DFT (r2SCAN) predicts that Cs₂YbCl₄ [I4/mmm] ((001) plane strained biaxially by +1.5%, remaining dimensions unchanged) has a calculated bandgap of 0.69 eV.
SOGGA predicts that Mn3PdPt2Ni6 [C2/m] has an E_form of -0.17 eV atom⁻¹.